Calculated properties

Manganese substituting for copper in monoclinic copper germanium sulphide (4a site, fractional coordinates 0.0, 0.25, 0.5, growth limit where the defect forms most readily) was studied in r2SCAN with HSE06 band edges (remark: further charges may be stable), where its formation energy with the Fermi level at midgap equals 0.59 eV.